Computed values

PBEsol + Kubo-Greenwood predicts that randomly placed V atoms on Al sites in NiAl (space group Pm-3m) (11.8 per 100 lattice sites, or 24% of the Al sites, begun with parallel moments, atoms at rest, averaged over directions) has a residual resistivity of one spin channel alone (spin parallel to the starting moments) of 260 μΩ cm and a residual resistivity of one spin channel alone (spin antiparallel to the starting moments) of 220 μΩ cm.
LAK on r2SCAN geometries predicts that GaAlAs$_{2}$ (P-4m2) doped with cadmium to 3.4×10²⁰ cm⁻³ (3.12% of the aluminum sites) (long-range-ordered alloy, regularly spaced neutral dopants, constrained to the pristine r2SCAN cell, no SO coupling) (remark: not checked against measurements) has a shift of the valence band edge on doping (aligned at the host's cores) of 0.108 eV, a spectral weight kept by the valence band edge of 80 %, a share of the valence band edge on Cd of 4.2 %, a shift of the conduction band edge on doping (aligned at the host's cores) of 0.018 eV, a spectral weight kept by the conduction band edge of 99 % and a share of the conduction band edge on Cd of 0.1 %.
B3LYP-D4/C-PCM gives the intermediate in the aqueous oxidation of the Ge-H bond of Ge(GeH3)F2-H (a cluster model of germanium) by peracetic acid (3 further explicit waters, etchant at 1 mol/L, multistep oxidation; at this point: adduct) a Ge-H distance (bond to the leaving group) of 1.536 Å, a Ge-O distance (new bond) of 2.102 Å and an angle between the new bond and the bond to the leaving group of 82 degrees.
hybrid DFT (HSE06) gives an O atom (bonded to 2 Si at 1.63 to 1.64 Å with an angle of 152°; 1.6 Å from the defect's centre; 5.5 Å into the amorphous SiO2 from the other interface) at a Si dangling bond (backed by three O) (charge 0; spin moment 1 μB; 5.9 Å into the amorphous SiO2 from the interface) in a stack of nitrided Si(001)/SiO$_{2}$ stack (remark: one small model of the interface) an intrinsic-atomic-orbital (IAO) charge of O (ground state) of -0.90 e.
PBEsol ΔSCF on r2SCAN+rVV10 geometries predicts that a C atom (bonded to 2 H, O and C) of intact adsorbed EtOH on F- and NH-terminated amorphous Si$_{3}$N$_{4}$ (4.3 and 4.3 per nm², respectively) (adsorbate coverage of 0.86 per nm²) (remark: not checked against measurements; one small patch, and a learned potential made the glass; the surface is metastable, as it has a lower form) has a core-level C 1s binding-energy shift (relative to C bonded to 2 H, O and C in gaseous EtOH) of -0.22 eV.
PBE0-D3(BJ) on r2SCAN+rVV10 geometries predicts that the reaction Si-C + HBr → Si-Br + H-C of one molecule with one Si-C bond in amorphous SiOCN (hydrogen content 11 at.%, cell composition Si$_{40}$O$_{40}$N$_{18}$C$_{10}$H$_{14}$) (single representative site, bond length 1.88 Å, nearest neighbors 2 O, 1 N and 1 C for the attacked Si and 2 H and 2 Si for the leaving C, whose other bonds lie at 106°, 106° and 129° to the breaking bond) (remark: barely checked against measurements; the glass is a bond-switching model; probably about 0.2 eV too low, to judge by coupled cluster on molecules) has a transition-state energy (relative to the free gas and the empty glass) of 1.62 eV and an activation barrier (from the molecule's lowest state beside the bond) of 2.23 eV.
DFT (r2SCAN) predicts that an additional F atom in a-TiN (energetically most favourable site in one cell, with titanium neighbours 2.06, 2.13 and 2.13 Å away, ZPVE omitted) (remark: not checked against measurements; the glass itself settled at a site, which makes this unsure; a most stable site has a host atom moved to another place, and a lower one may have been missed; a learned potential made the glass) has a solution energy at the most stable site (per atom, from F2 gas) of -5.23 eV.
r2SCAN with a full core hole predicts that an O atom (of a hydroxyl; neighbours In at 2.14 Å (which has 6 O), In at 2.31 Å (6 O), In at 2.46 Å (6 O); H at 0.977 Å; 0.98 Å from the defect) at interstitial H (charge +1; as a hydroxyl; nearest metals In at 2.6 Å, In at 2.7 Å, In at 2.8 Å, Ga at 2.8 Å and In at 2.9 Å) in amorphous 3:1:2 indium-gallium-zinc oxide (1 eV broadening, energies calibrated against the measured ZnO peak) (remark: not checked against measurements; a learned potential made the glass) has a peak cross-section of the O K-edge absorption (1st of 2 peaks) of 1.49 Mb and a peak cross-section of the O K-edge absorption (2nd of 2 peaks) of 0.94 Mb.